AlSb [F-43m], on the lattice of GaSb / PBE+SOC / calculated direct gap E$_g$,dir 1.106 eV [experiment: unstrained AlSb (F-43m): smallest direct gap = 2.3 eV (300 K)]
rock salt carborundum / GFN1-xTB (tight binding) / calculated direct gap E$_g$,dir 6.025 eV [experiment: SiC (3C, F-43m): smallest direct gap = 6.0 eV (298 K)]
potassium yttrium tetrafluoride [R-3m], under +3% shear between [0001] and [1-100] / LDA (VWN) / calculated direct gap E$_g$,dir 6.780 eV
Sn$_2$OS [P-4m2] / HSE06@PBE / calculated direct gap E$_g$,dir 1.006 eV
2H-Si$_{0.5}$Ge$_{0.5}$ / GW (G0W0@PBE) / calculated direct gap E$_g$,dir 1.074 eV
dimagnesium silicate [P-3m1], (10-10)-plane biaxial strain: +1.5% / LDA / calculated direct gap E$_g$,dir 4.344 eV [experiment: unstrained Mg2SiO4 (forsterite, Pnma): band gap = 7.8 eV]
tungsten(IV) telluride, freestanding sheet, strained +2% along both in-plane axes / HSE06@PBE / calculated direct gap E$_g$,dir 1.382 eV
SnPBr [P3m1] / GW (G0W0@LDA) / calculated direct gap E$_g$,dir 1.775 eV